Crystal & Symmetry & System & Theory & Remark & Result \\
\hline
low-quartz SiO$_2$(0001) with 2.8 HF per nm² in addition to 9.7 geminal silanols per nm² & - & one impact of a neutral 25 eV Ar atom, incident along the normal, aimed at a point 0.1 Å from the highest Si atom, on a line that passes 1.57 Å from H 1.6 Å above the top and 1.78 Å from O 1.6 Å above the top, slab at 0 K, at the moment of the greatest force on the projectile & r²SCAN molecular dynamics & the total energy wasn't well conserved; one trajectory, not a mean & kinetic energy of the projectile 10.23 eV \\
zinc-blende GaAs & F-43m & interstitial Co, charge +1, spin 1, about Td symmetry, nucleus: As with 4 Ga at 2.47 to 2.49 Å and 1 Co at 2.83 Å, 2.83 Å from the atom with the most spin, mean of 6 alike & DD-PBE0 on HSE06 geometries & - & arsenic-75 quadrupolar coupling constant C$_Q$ 36.7 MHz; Voronoi atomic spin population ρ 0.008 electrons \\
Si0.5Ge0.5(100), with OH on each dimer's Si and H on its Ge, on alternate sides of the row & - & band of the bend of GeH bonded to Ge and two Si (2 modes per cell) at the reacting site before the step O-H* + SiMe3(NMe2) → O-SiMe3* + HNMe2, 1.2 nm² cell & PBEsol & not checked against measurements; one random arrangement of the alloy & absolute IR intensity A per cell (E-field perpendicular to the surface) 0.4 km/mol \\
trinickel aluminide & Pm$\bar{3}$m & Br$_{i}$, preferred site, Br adjacent to 6 Ni, host Ni shifted off lattice positions, Br from HBr with H$_2$ evolution & r²SCAN+rVV10 on rescaled r²SCAN geometries & not checked against measurements; run without spin, though r2SCAN would give the crystal moments; the small cell strains the interstitial, raising its energy & heat of solution without zero-point correction 6.23 eV; ΔE$_{sol}$ (with r2SCAN ZPE correction) 6.26 eV \\